Calculated properties

Q: What does Stillinger-Weber (force field) give for ordered Cd0.6Hg0.4S0.8Se0.2 (I-4m2) (remark: without LO-TO splitting)?
A: The highest zone-center phonon is 378 cm-1.

Task: estimate the SevenNet-0 (machine-learned potential) result for La2YScO6 (P2_1/c) (remark: without LO-TO splitting).
Answer: highest zone-center phonon 602 cm-1

Q: What does PBEsol give for TiAu3Zn3 (R-3) (remark: without LO-TO splitting)?
A: The highest zone-center phonon is 220 cm-1.

Q: What does SevenNet-l3i5 (machine-learned potential) give for VNbCSn (P-6m2) (remark: without LO-TO splitting)?
A: The highest zone-center phonon is 527 cm-1.

Task: estimate the PET-MAD-S 1.6 (machine-learned potential) result for SrCuAsF (P4/nmm) (remark: without LO-TO splitting).
Answer: highest zone-center phonon 314 cm-1

Task: estimate the PET-OMAD-S (machine-learned potential) result for ordered LaP0.8Sb0.2 (C2/m) (remark: without LO-TO splitting).
Answer: highest zone-center phonon 231 cm-1

Task: estimate the PBEsol result for PdPtGe (P6_3mc) (remark: without LO-TO splitting).
Answer: highest zone-center phonon 233 cm-1

Task: estimate the MACE-MPA-0 (machine-learned potential) result for GdCuIn (P-62m) (remark: without LO-TO splitting).
Answer: highest zone-center phonon 158 cm-1